According to r2SCAN+rVV10 on rev-vdW-DF2 geometries, an ordered monolayer of the thiol C10H5F17S (R-SH → RS* + H*, R = 1H,1H,2H,2H-perfluorodecyl, H* on a surface anion) on pristine (110) surface of rutile SnO2 (remark: this kind of calculation missed its lab check; sensitive to the slab's thickness) has a packing density with the lowest energy per molecule (out of 1.86, 2.33 and 3.11) of 1.86 molecules/nm². According to BEEF-vdW on rev-vdW-DF2 geometries, an ordered monolayer of the thiol C10H5F17S (R-SH → RS* + H*, R = 1H,1H,2H,2H-perfluorodecyl, H* on a surface anion) on pristine (110) surface of rutile TiO2 (remark: this kind of calculation missed its lab check; sensitive to the slab's thickness; at one density or more, protons moved, so the layer isn't quite the equation's product) has a packing density with the lowest energy per molecule (out of 2.09, 2.61 and 3.49) of 2.09 molecules/nm².